Computed values

When an In_Sn center in ordered ZnSn0.5Ge0.5As2 (I-4) (1 in 5) is calculated with DFT-r2SCAN (remark: doubtful), the substitution energy is 0.04 eV.
We ran DFT-r2SCAN on a V_Rh^0 center (11-fold site) in CaRh6Ge3Sb (P-6m2) (33-atom cell) and found that its DOS near E_F (about ±0.4 eV) is 0.385 states/eV per atom.
We ran DFT-HSE06 on the (11-20) face of Ba2NiCu (R3m) (8.6 Å film) (remark: doubtful: it includes the strain energy of another functional's geometry) and found that its γ_surf is 0.49 J m⁻².
We ran DFT-PBEsol on Ti4IrAu (P4/mmm) and found that its formation energy per atom is -0.54 eV atom⁻¹.